Fe₃Co₃Ge₂ (Pmmm)
functional: r2SCAN
Re εr at 633 nm wavelength: -1.3
imaginary part of the dielectric constant at a wavelength of 633 nm: 25

CaRh₅P₂ (Immm)
functional: r2SCAN
plasma energy ħω_p: 3.70 eV
r.m.s. Fermi speed: 4.15 ×10⁵ m/s
ρλ: 16.6 ×10⁻¹⁶ Ω m²
plasma frequency along the direction where it is lowest: 2.95 eV
Drude plasma energy (maximum over directions): 4.06 eV
electrical resistivity times electron mean free path (ρ·λ) for transport along the best axis: 14.1 ×10⁻¹⁶ Ω m²

ZrPt₉Sb₂ (P4/mmm)
functional: r2SCAN
CIELAB lightness L*: 81
a* value: -2
CIELAB b*: -1
CIELAB chroma C*: 2

Rb2NaCaBr5 (Cmc21)
functional: r2SCAN+rVV10
volume: 33.4 A^3/atom

SiCH₂Cl₃ (P2₁/c)
functional: r2SCAN+rVV10
stiffness matrix element C44: 8.6 GPa
stiffness matrix element C55: 3.5 GPa
stiffness matrix element C66: 3.6 GPa
stiffness matrix element C15: -0.6 GPa
stiffness matrix element C25: 0.4 GPa
stiffness matrix element C35: 0.0 GPa

Ti₂NbAu (P4/mmm)
functional: r2SCAN
free-carrier plasma energy without interband screening: 5.06 eV
smallest principal value of unscreened ħω_p: 4.20 eV
position of the lowest plasmon resonance: 12.23 eV
plasmonic FOM (−Re ε/Im ε) at 633 nm: 0.26
total solar absorptance of an opaque surface: 38 %
fraction of daylight transmitted by a 10-nm-thick film: 23 %

Ba₇AuBi₂O₂ (I4/mmm)
functional: r2SCAN+rVV10
magnetic moment: 0.00 μB per atom

CsTlFe2Cl8 (C2/m)
functional: r2SCAN+U+rVV10
density-of-states mass of conduction electrons: 17 m0
300 K effective density of conduction-band states NC: 1.8e+21 cm⁻³
energy distance to the next-lowest conduction band with the same spin orientation: 0.00 eV
effective hole mass: 6.4 m0
valence band DOS mass: 6.0 m0
effective density of states in the valence band at 300 K: 3.7e+20 cm⁻³

C₁₇H₉Cl₂NO₃Pb (P1̄)
functional: HSE06
calculated minimum direct band gap: 2.27 eV
calculated fundamental gap including spin–orbit effects: 2.27 eV
calculated minimum direct band gap with spin-orbit coupling: 2.27 eV

Rb₃NaF₄ (I4/mmm)
functional: r2SCAN
E_f: -2.82 eV per atom

BaNi3Zn2 (P6/mmm)
functional: r2SCAN
bandwidth of hyperbolic dispersion: 0.00 eV
average imaginary part of the interband relative permittivity (800–2500 nm): 31

Sr₂Cu₂SbP (P6̄m2)
functional: r2SCAN
interband contribution to ε2 at 0.5 eV: 0.16
interband contribution to ε2 at 0.75 eV: 0.13
interband contribution to ε2 at 1 eV: 0.28
interband contribution to ε2 at 1.25 eV: 0.41
interband contribution to ε2 at 1.5 eV: 1.6
interband contribution to ε2 at 2 eV: 14